Calculated properties

## tetragonal YAuO (P4/nmm, No. 129), (100) surface plane, thickness t = 3.8 Å
hybrid DFT (HSE06) results
ionization potential: 5.90 eV

## trigonal Ni$_7$PtSn$_8$ (P$\bar{3}$m1, No. 164)
DFT (r2SCAN) results
theoretical band gap: 0.00 eV

## monoclinic ordered Cd$_{0.6}$Zn$_{0.4}$S$_{0.6}$Te$_{0.4}$ (Cm, No. 8)
HISS results
theoretical widest gap near the Fermi level: 1.872 eV
theoretical gap between filled and empty levels: 1.872 eV

## PtAg (Pmmn), (010) surface, 7.1 Å film
rMS-RPBEl results
remark: doubtful: it includes the strain energy of another functional's geometry
surface energy: 1.13 J/m²

## SrMg2Sn2 (Cmme)
DFT (r2SCAN) results
density of states within about 0.4 eV of the Fermi level: 0.191 states/eV per atom

## monoclinic MgAg$_2$MnO$_4$ (P2/m, No. 10), neutral missing manganese atom (V$_{\mathrm{Mn}}$), periodic cell with 32 atoms
PBEsol+SOC results
net spin moment of the cell: 5.009 μB
largest spin moment on one atom: 2.618 μB
largest orbital moment on one atom, in size: 0.051 μB

## monoclinic Li$_5$CuO$_4$ (C2/m, No. 12), (100) surface plane, thickness t = 8.9 Å
hybrid DFT (HSE06) results
theoretical smallest direct gap: 2.436 eV

## rhombohedral Ir$_4$SbAs$_3$S$_4$ (R3, No. 146)
DFT (LDA) results
remark: doubtful: it includes the strain energy of another functional's geometry
energy of mixing from IrSbS and IrAsS in the P213 structure: 25.48 meV/atom

## monoclinic ordered Cs$_{0.5}$K$_{0.5}$NaTe (C2/m, No. 12), substitutional lead on the sodium site (Pb$_{\mathrm{Na}}$), 1 in every 8 substituted
N12 results
theoretical widest gap near the Fermi level: 1.189 eV
theoretical gap between filled and empty levels: 0.000 eV

## ZrSe2Br2 (P-1), neutral Br interstitial, 30-atom cell
r2SCAN+D3(BJ) results
largest shift of a host atom: 0.389 Å

## orthorhombic FeCo$_5$Al$_6$ (Cmmm, No. 65)
SevenNet-0 (machine-learned potential) results
lowest optical phonon at the zone centre (negative if imaginary): 124.9 cm⁻¹

## orthorhombic SrPd$_2$Al (Pmmn, No. 59)
PET-MAD-S 1.6 (machine-learned potential) results
lowest optical phonon at the zone centre (negative if imaginary): 71.36 cm⁻¹

## cubic Zn$_7$Al (Fm$\bar{3}$m, No. 225), neutral missing zinc atom (V$_{\mathrm{Zn}}$) (next to 12 Zn), periodic cell with 32 atoms
LDA (VWN) results
density of states within about 0.4 eV of the Fermi level: 0.310 states/eV per atom

## monoclinic GaAl$_5$N$_5$P (Cm, No. 8)
DD-r2SCANH results
theoretical widest gap near the Fermi level: 2.018 eV
theoretical gap between filled and empty levels: 2.018 eV

## CaIn2Ir4Ge4 (I-42m)
r2SCAN+D3(BJ) results
formation energy: -0.53 eV per atom

## monoclinic PdNiGe$_2$ (P2$_1$/m, No. 11), (010) surface plane, thickness t = 5.3 Å
DFT (r2SCAN) results
mean distance to the nearest neighbour: 2.342 Å
distance between the film's outermost nuclei: 3.413 Å
shortest distance between two atoms: 2.277 Å

## trigonal AuAgIn (P3m1, No. 156)
DFT-PBEsol results
remark: doubtful
density of states within about 0.4 eV of the Fermi level: 0.294 states/eV per atom

## orthorhombic Pd$_3$Cu$_3$Sn$_2$ (Pmm2, No. 25)
r2SCAN+SOC results
density of states within about 0.4 eV of the Fermi level: 0.346 states/eV per atom

## orthorhombic Ca$_2$MgAg$_3$Al$_4$ (C222, No. 21), substitutional zinc on the aluminum site (Zn$_{\mathrm{Al}}$) (site 1 of 3), 1 in every 12 substituted
DFT-PBEsol results
density of states within about 0.4 eV of the Fermi level: 0.494 states/eV per atom

## rhombohedral ordered Cd$_{0.375}$Zn$_{0.625}$Se$_{0.5}$Te$_{0.5}$ (R3m, No. 160), substitutional arsenic on the selenium site (As$_{\mathrm{Se}}$) (site 4 of 4), 1 in every 12 substituted
r2SCAN+D3(BJ) results
remark: doubtful: it includes the strain energy of another functional's geometry
substitution energy: 1.79 eV

## orthorhombic Sc$_4$ZrNi$_2$Bi (Fmmm, No. 69), substitutional antimony on the bismuth site (Sb$_{\mathrm{Bi}}$), 1 in every 4 substituted
mBEEF results
remark: doubtful: it includes the strain energy of another functional's geometry
substitution energy: -0.62 eV

## ThPo2Br2 (C2/m), (001) surface, 6.7 Å film
DFT-PBEsol results
ionization potential: 5.11 eV

## Ti2Ag (I4/mmm), In substituting for Ti, 1 in 18
hybrid DFT (HSE06) results
substitution energy: 0.04 eV

## TaNbC2 (P4/nmm), (100) surface, 7.9 Å film
DFT-PBEsol results
work function: 4.00 eV